Calculated properties

Calculations on MgB7 (Imma) with r2SCAN+rVV10 yield a G of 196 GPa and an E-modulus of 439 GPa. Calculations on Cu2MgTiO4 (P2/m) with r2SCAN+U yield a B0 of 150 GPa. Calculations on LiRu2O4 (Fd-3m) with r²SCAN yield a B0 of 136 GPa. With r²SCAN, we obtain for LiLaMg2(111) surface (F-43m) a specific surface energy of 0.81 J m-2. Calculations on BONH2 (P2_1/c) with HSE06 yield a calculated energy gap of 5.63 eV. With r²SCAN, we obtain for Sc3O4 (Pm-3m) an electrical resistivity of a square nanowire 8 nm wide at 300 K (r2SCAN) of 30.1 micro-ohm cm. Calculations on CdBe3Se4(210) surface (Pmn2_1) with r²SCAN yield a specific surface energy of 0.39 J m-2. With derived from AMSET without the carriers' screening of phonons (r2SCAN's bands fitted to HSE06's, with spin-orbit coupling), and from the phonons' Boltzmann equation (r2SCAN+rVV10), we obtain for ordered Ge1.5Si0.5Te3 (P1) a figure of merit zT at 600 K and optimal electron doping, with κl scaled from its 300 K value of 0.77. With ensemble Monte Carlo (on r2SCAN's valleys corrected by HSE06), we obtain for Zn6As2Se3 (I-4m2) (bands: hse06, direction: fastest, kelvin: 300, field: 100, length: 50) (remark: with imaginary phonons left out, still rising where the simulation ends) an electron vd,max of 1.19 10⁷ cm/s. Calculations on Ta2O3Br3 (P4/mmm) with HSE06 yield a calculated direct band gap of 1.75 eV and a theoretical density of 4.49 g/cm³. With r2SCAN+U, with HSE06's ε∞, we obtain for Mg3NiO4 (Pm-3m) a static k value of 10.0. Calculations on MgAl3GeN5(102) surface (P2_1) with r²SCAN yield a specific surface energy of 2.12 J m-2. Calculations on LiAl2AsS2 (I-4m2) (temperature: 300) with r²SCAN yield a lattice thermal conductivity along the most conductive direction at 300 K (BTE, r2SCAN) of 44.86 W/mK, a r2SCAN-BTE orientationally averaged lattice thermal conductivity at 300 K in the isotopically pure limit of 34.48 W/mK, a relative weight of four-phonon processes in the scattering of heat-conducting phonons at 300 K (r2SCAN Boltzmann transport) of 10.5 %, a Λ50 at 300 K (phonon BTE, r2SCAN) of 154.7 nm, a κph,a (300 K, r2SCAN BTE) of 44.86 W/mK and a lattice contribution to the thermal conductivity along b at 300 K (Boltzmann transport, r2SCAN meta-GGA) of 44.86 W/mK. Calculations on bismuth titanate (Aea2) with r2SCAN+rVV10 yield a net spin moment of 0.00 μB per atom. With perturbation theory (r2SCAN), we obtain for Ga3SiAs3 (R3) (temperature: 300, bands: hse06, carriers: electrons, doping: 18) an AMSET input high-frequency relative permittivity of 12.0. Calculations on Tl2PdAs2Se5 (C2/c) with r2SCAN+rVV10 yield a mean atomic volume of 27.7 Å3/atom. With linear response in LDA, we obtain for Zr6TiN6H2 (R-3m) a largest Stoner product of 0.46. Calculations on ordered Ge0.5Si0.5O2 (Cmmm) (temperature: 300) with Boltzmann equation in r2SCAN yield an avg. lattice thermal conductivity (LTC) at 300 K with the r2SCAN meta-GGA of 52.3 W/mK, a lowest principal lattice thermal conductivity at 300 K from the phonon Boltzmann equation with r2SCAN force constants of 40.56 W/mK, a lattice thermal conductivity anisotropy ratio κ_max/κ_min at 300 K (BTE, r2SCAN) of 1.68, a mean relative phonon linewidth at 300 K (BTE, r2SCAN) of 0.69 % and a fractional contribution of intermode tunnelling to κph at T = 300 K from the phonon Boltzmann equation in r2SCAN of 0.69 %. Calculations on IrAsTe (P2_13) (temperature: 300) with Boltzmann equation in r2SCAN+rVV10 yield a mean phonon thermal conductivity κph at 300 K calculated using r2SCAN with van der Waals corrections of 21.9 W/mK, a lowest principal lattice thermal conductivity at 300 K from the phonon Boltzmann equation with r2SCAN force constants of 21.89 W/mK, a lattice thermal conductivity anisotropy ratio κ_max/κ_min at 300 K (BTE, r2SCAN) of 1.00, a mean relative phonon linewidth at 300 K (BTE, r2SCAN) of 0.19 % and a fractional contribution of intermode tunnelling to κph at T = 300 K from the phonon Boltzmann equation in r2SCAN of 0.44 %. Calculations on NaCaLa6Al12Th8Si12O20 (R-3m) with r²SCAN yield a formation energy from the elements of -2.18 eV per atom. With r²SCAN, we obtain for TbFe4As3 (C2/m) a G of 46 GPa and an E-modulus of 119 GPa. With r2SCAN+rVV10, we obtain for Hg3Se2S(100) surface (C2) an ionization potential (IP) of 5.68 eV. With r²SCAN, we obtain for the (114) surface of Cr3BeSiB4 (Imm2) a specific surface energy of 2.32 J m-2. With r²SCAN, we obtain for ordered ScSe0.5S0.5 (P6_3/mmc) (spin-orbit: if heavy) an electrical resistivity of a square nanowire 8 nm wide at 300 K (r2SCAN, with any SOC correction) of 58.4 micro-ohm cm. Calculations on the (0001) surface of LiTi6C5O2 (R-3m) with r²SCAN yield a specific surface energy of 0.96 J m-2. With r²SCAN, we obtain for Cu4Pb3Ge (I4/mmm) a theoretical density of 10.08 g/cm³, an energy relative to the most stable decomposition products of 73 meV atom⁻¹, an E_coh of 3.42 eV per atom and a D(EF) of 0.36 per eV per atom. Calculations on RbB2AsO6 (R-3) with r²SCAN yield a calculated energy gap of 4.32 eV. Calculations on Mg19Zn8N18 (R3m) with r²SCAN yield a formation energy from the elements of -0.68 eV per atom. With r²SCAN, we obtain for the (001) surface of YCoN (P42/mmc) a work function of 2.59 eV. With r²SCAN, we obtain for Mg7Sn2Bi2 (R-3m) a formation energy from the elements of -0.28 eV per atom. With r2SCAN's bands with HSE06's correction to the gap (with spin-orbit coupling), we obtain for ordered In1.5Ga0.5O3 (R3) (temperature: 300, carriers: electrons, doping: 19) a calculated band gap with SOC of 3.05 eV. With Boltzmann transport in two models of scattering (r2SCAN's bands fitted to HSE06's, with spin-orbit coupling), we obtain for Ca2LaGeN (P4/mbm) (temperature: 300, bands: hse06, doping: 20) a two-signed thermopower at 300 K of 0.0 uV/K.